Computed values

We ran r2SCAN+rVV10 on antimony phosphate in P2_1/m and found that its density is 4.46 g/cm³, its energy above competing phases is -73 meV/atom and its cohesive energy is 5.02 eV/atom. Experimentally, it has a density of 4.45 g/cm³ (X-ray density).
We ran r2SCAN+rVV10 on a (001) slab of ClCu2Hf4LiP2Se2Si4 in I4/mmm and found that its surface energy is 0.2 J/m2.
We ran rev-vdW-DF2 on IrSiSe3 in R-3 and found that its magnetic moment is 0.0 μB/atom.
We ran r2SCAN+rVV10 on Br5S3Sb3Sn in P1 and found that its volume is 28 Å³/atom.
We ran r2SCAN+rVV10 on Bi15F32O8Tl in P1 and found that its volume is 14 Å³/atom.
When C2CaO6Sr in Pmc2_1 is calculated with r2SCAN meta-GGA, the density is 3.34 g/cm³, the energy above competing phases is 3 meV/atom and the cohesive energy is 6.06 eV/atom.
When a (310) slab of GeHf in P2_1/m is calculated with the study of adsorption in HSE06+D4 (starting from r2SCAN's structures), the adsorption energy of H by HSE06+D4 is -0.32 eV, the adsorption energy of N by HSE06+D4 is -0.89 eV and the adsorption energy of H less that of N by HSE06+D4 is 0.57 eV.
When wurtzite-derived beryllium silicon nitride is calculated with r2SCAN meta-GGA, the formation energy is -1.4 eV/atom.
We ran r2SCAN+rVV10 on Ba2KNa3O4 in P2_1/m and found that its shear modulus is 29 GPa and its Young's modulus is 73 GPa.
We ran r2SCAN+rVV10 on Cl2Lu4O10SZr3 in Pm and found that its volume is 14 Å³/atom.
When a substitutional Cr impurity at the Ge site (Cr_Ge) in Ge4O9Sr in P321 is calculated with the study of a defect (r2SCAN, against HSE06's band edges), the defect's formation energy in mid-gap, under the growth that favours it is 0.62 eV.
When a (100) slab of MnZn4Zr in F-43m is calculated with r2SCAN meta-GGA, the work function is 4.2 eV.
When Hf4La3N8 in R-3m is calculated with r2SCAN meta-GGA, the shear modulus is 116 GPa and the Young's modulus is 288 GPa.
We ran r2SCAN meta-GGA on a (110) slab of C2GdKO6 in C2/c and found that its surface energy is 0.5 J/m2.
When AsSnV3W13 in Amm2 is calculated with r2SCAN meta-GGA, the volume is 16 Å³/atom.
We ran r2SCAN+U on Mo2O12P3Sr in P-1 and found that its formation energy is -2.6 eV/atom.